Computed values

Within r²SCAN+rVV10, the reaction O-H* + MoCl5 → O-MoCl4* + HCl at a full inhibitor layer of acetic acid (bound by AcOH + OH* → C2H3O2* + H2O; 0.7 per nm²) on methylated a-SiO2 (SiOCH model) with 2.8 Si-CH3 and 1.4 OH per nm² (supercell area of 1.45 nm²) (remark: not checked against measurements; one patch of a glass that a learned potential made; the slab may have a lower form) is found to have an E_TS − E(separated reactants) of 1.63 eV, an activation barrier from the adsorbed state of 2.13 eV, a transition-state energy difference between the inhibited and uninhibited surfaces (inhibited − uninhibited, each at its best site) of 1.78 eV, a reaction energy with the products still adsorbed, referenced to the separated reactants of -0.17 eV and a ΔE_rxn (separated reactants → separated products) of 0.17 eV.
The reaction [C5H7O2]* + MoCp2H2 → H* + [C5H7O2]MoH(C5H5)2* (MoCp2H2 = bis(cyclopentadienyl)dihydridomolybdenum) at a full inhibitor layer of acetylacetone (enol) (bound by Hacac → C5H7O2* + ½ H2; 3.4 per nm²) on clean TiN(100) surface (supercell area of 1.78 nm²) was studied in optB88-vdW//r²SCAN+rVV10 (remark: not checked against measurements; a structure isn't fully relaxed; from a constrained structure, not a true saddle), where its E_TS − E(separated reactants) equals 5.39 eV and its activation barrier from the adsorbed state equals 6.11 eV.
The reaction MoCl5 → MoCl4* + Cl* at a full inhibitor layer of pivalic acid (bound by tBuCOOH → C5H9O* + O* + ½ H2; 2.6 per nm²) on bare Mo(110) slab (supercell area of 1.54 nm²) was studied in r²SCAN+rVV10 (remark: not checked against measurements; the inhibitors move aside, over an unknown barrier; the top may be a constrained point on the way into the layer), where its E_TS − E(separated reactants) equals -1.07 eV.
Within optB88-vdW//r²SCAN+rVV10, the reaction O-[C4H12NSi]* + Hf(NMe2)4 → O-Hf(NMe2)3* + [C4H12NSi]NMe2 (Hf(NMe2)4 = tetrakis(dimethylamido)hafnium) at a full inhibitor layer of bis(dimethylamino)dimethylsilane (bound by SiMe2(NMe2)2 + H* → SiC4H12N* + C2H7N; 1.7 per nm²) on OH-terminated amorphous HfO2 (6.7 OH nm⁻²) (supercell area of 1.19 nm²) (remark: not checked against measurements; a higher saddle may lie on the way; an unconfirmed saddle; one patch of a glass that a learned potential made; other bonds change too) is found to have an E_TS − E(separated reactants) of 0.59 eV and an activation barrier from the adsorbed state of 1.75 eV.